DFT results

r²SCAN+rVV10 gives Nb(NMe2)5 adsorbed on hydroxylated α-Al2O3(0001), with 15.3 bridging OH per nm² (molecular adsorption, coverage 0.73 nm⁻²) (remark: not checked against measurements) an Ead (negative values indicate attraction to the surface) of -0.90 eV.
rev-vdW-DF2 gives the splitting of surface-bound SiCl3N(C(CH3)(NCH(CH3)2))(CH(CH3)2) into surface-bound SiCl3 and N,N'-diisopropylacetamidinate fragments on the Si-terminated (111) face of NiSi2 (iPr-amd: N,N'-diisopropylacetamidinate) (remark: this method missed its lab check; the saddle is mainly another motion than the bond's breaking) an apparent activation barrier, referenced to the gas-phase reactant of 0.40 eV.
r²SCAN predicts that S at the coincidence interface of Ir(111) with Al-terminated α-Al2O3(0001) (substituting on the most compressed Ir site, one solute atom per 0.77 nm², matched at 3:1 surface cells, rotated by 30°, Al2O3 strained by -1.1% and -1.1%) (remark: not checked against measurements; an idealized interface, with no sites tried inside the Al2O3; the cell's two interfaces act on each other across the thin layer) has a ΔE_seg (bulk Ir substitutional reference, negative = exothermic segregation) of -0.34 eV.
r²SCAN ΔSCF on r²SCAN+rVV10 geometries predicts that a C atom (in C9H24HfN3; bonded to 3 H and C; one of 3 alike) of the adsorbed product of the step O-H* + Hf(NEtMe)4 → O-Hf(NEtMe)3* + HNEtMe on hydroxylated α-cristobalite SiO2(101) (single silanols, 4.9 OH/nm²) (areal coverage of 0.61 per square nanometer) (remark: not checked against measurements; the product may have lower forms) has a BE(C 1s) − BE(C 1s of C bonded to 3 H and one C in Hf(NEtMe)4 gas) of -0.20 eV, an initial-state part of the C 1s shift (relative to C bonded to 3 H and C in gaseous Hf(NEtMe)4) of 0.42 eV and a final-state (screening) part of the C 1s shift (relative to C bonded to 3 H and C in gaseous Hf(NEtMe)4) of -0.62 eV.
r²SCAN predicts that H interstitial at a threading edge dislocation in silicon carbide (SiC) [#186] (4H, Burgers vector b = 1/3⟨11-20⟩, dislocation line ∥ [0001], (1-100) glide plane, most stable core found, one defect every 10.1 Å along the dislocation) has a dNN(H) at the dislocation core, q = -1 of 1.1 Å, a q_Löwdin(H) at the dislocation core, defect charge q = -1 of 0.19 e, a distance of the lowest-energy site from the dislocation core centre, charge state -1 of 0.4 Å and a Voronoi excess volume, before segregation, of its most favourable core site at charge -1 of 21.1 %.
harmonic transition-state theory on RPBE//rev-vdW-DF2 predicts that the reaction Al(CH3CH(CH2)CH3)Cl* → AlCl* + CH3CH(CH2)CH3* on Al/Rh-terminated RhAl(110) has a 200 °C forward rate constant, log10(k/s⁻¹) of 4.9, a 300 °C forward rate constant, log10(k/s⁻¹) of 6.2, a 400 °C forward rate constant, log10(k/s⁻¹) of 7.0 and a log10 of the reverse reaction rate per site in s⁻¹ at unit coverages and 300 °C of 7.1.
HSE06 on r²SCAN+rVV10 geometries gives non-polar orthorhombic (Pbcn) HfO2 with La on 6.25% of the cation sites and compensating vacancies on 1.56% of the O sites, with the dopants filling adjacent cation planes in turn, normal to the polar phase's c axis (unstrained Hf30La2O63 supercell) (remark: not checked against measurements) an energy difference from the polar Pca2_1 phase, E − E(Pca2_1) of -0.1 meV per formula unit.
r²SCAN+rVV10 gives oxygen-deficient Dy-doped rutile TiO2 (2 Ti-site Dy and 1 O vacancy in 16 f.u.) (most stable of the configurations tested, unstressed, P1 space group) (remark: not checked against measurements; the rutile cell is partly reconstructed; the rutile cell can't hold a distortion that may lower it) an effective co-ordination number of dysprosium of 6, a maximum deviation of dysprosium from its ideal crystallographic position of 0.34 Å and a maximum deviation of oxygen from its ideal crystallographic position of 0.43 Å.